DFT results

Compound & Symmetry & System & Theory & Remark & Result \\
\hline
P21/c-phase ZrO$_{2}$ with 3.12% of cation sites Al, 3.12% of cation sites Sc and 1.56% of O sites vacant to compensate charge & - & fully relaxed, single Zr$_{30}$AlScO$_{63}$ SQS & r2SCAN+rVV10 & - & effective coordination number of Al 4.9; mean bond length of Al 1.906 Å; effective coordination number of Zr 6.7; mean bond length of Zr 2.138 Å; effective coordination number of Sc 6.5; mean bond length of Sc 2.156 Å \\
decomposition of adsorbed Al(CH$_{3}$)$_{3}$Cl to adsorbed Al(CH$_{3}$)$_{2}$Cl and adsorbed CH$_{3}$ on the W(110) surface & - & - & RPBE//rev-vdW-DF2 & a bond is so stretched that an adsorbate may be little more than its pieces; the barrier may be far too high, as the path may not begin at the reactant's lowest pose; the path may not begin at the reactant's pose & activation barrier from the adsorbed reactant 1.19 eV \\
BN & F-43m & interstitial H, neutral, 1 unpaired electron & PBEsol (partly with r2SCAN force constants) + T-matrix and Boltzmann transport & the same calculation in r2SCAN missed its lab check; leaves out scattering by the defect's spin or reorientation; from a small supercell, whose images affect the defect strongly & lattice thermal conductivity at 300 K (1e17 defects/cm³) 868 W/(m K); lattice thermal conductivity at 300 K (1e18 defects/cm³) 861 W/(m K); lattice thermal conductivity at 300 K (1e19 defects/cm³) 805 W/(m K); lattice thermal conductivity at 300 K (1e20 defects/cm³) 566 W/(m K); lattice thermal conductivity at 300 K (1e21 defects/cm³) 269 W/(m K) \\
amorphous multicomponent oxide with In, Ga and Zn cations in a mole ratio of 2:2:1 & - & O atom (of a hydroxyl; neighbours Zn at 1.99 Å (which has 4 O), In at 2.17 Å (5 O), In at 2.59 Å (6 O); H at 1.010 Å; 1.01 Å from the defect) at interstitial H (charge +1; as a hydroxyl; nearest metals Zn at 2.4 Å, In at 2.6 Å, In at 2.7 Å, Zn at 2.8 Å and Ga at 2.9 Å), spectral broadening 1 eV, measured ZnO peak used as the energy calibration standard & r2SCAN with a full core hole & such values missed their lab check; a learned potential made the glass & onset of the O K-edge absorption (where the cross-section reaches 0.25 Mb) 532.72 eV; centroid of the O K-edge absorption (over 528 to 548 eV) 539.44 eV; peak energy of the O K-edge absorption (1st of 3 peaks) 534.3 eV; peak energy of the O K-edge absorption (2nd of 3 peaks) 539.4 eV; peak energy of the O K-edge absorption (3rd of 3 peaks) 543.8 eV \\
amorphous Al2O3 with 7.2 OH per nm² & - & C atom (bonded to 2 H, C and Ru) of intact adsorbed RuCpEt(CO)2, coverage 0.90 per nm² & PBEsol ΔSCF on r2SCAN+rVV10 geometries & its lab check passed, but had no case like this; one small patch, and a learned potential made the glass; the surface is metastable, as it has a lower form & core-level C 1s binding energy (from the vacuum level of the adsorbate-free surface, calibrated to one measured line) 289.37 eV \\
an isolated pair of neutral Mg and La atoms & - & lowest electronic state found, classical scattering by the repulsive part of the potential, by centre-of-mass energy & scalar-relativistic Hartree-Fock & not checked against measurements & momentum-transfer cross section (at 100 eV) 4.43 Å²; momentum-transfer cross section (at 300 eV) 2.39 Å²; momentum-transfer cross section (at 1000 eV) 1.19 Å²; momentum-transfer cross section (at 3000 eV) 0.559 Å² \\
ZnInGaO4 & R3m & Re on In's site & HSE & - & distance from the Re atom to its nearest neighbour, O (charge +4) 1.83 Å; displacement of the Re atom from the lattice site (charge +4) 0.12 Å; distance from the Re atom to its nearest neighbour, O (charge +3) 1.84 Å; displacement of the Re atom from the lattice site (charge +3) 0.08 Å; distance from the Re atom to its nearest neighbour, O (charge +2) 1.95 Å; displacement of the Re atom from the lattice site (charge +2) 0.01 Å \\
Zn$_{3}$Lu & Pnma & r2SCAN-relaxed structure, b < a < c & r2SCAN + SOC & - & product ρλ of resistivity and mean free path (constant mean free path, along a) 15.8 ×10⁻¹⁶ Ω m²; product ρλ of resistivity and mean free path (constant mean free path, along b) 12.7 ×10⁻¹⁶ Ω m²; product ρλ of resistivity and mean free path (constant mean free path, along c) 25.3 ×10⁻¹⁶ Ω m²; product ρλ of resistivity and mean free path (constant mean free path, from the conductivity's mean over directions) 16.5 ×10⁻¹⁶ Ω m² \\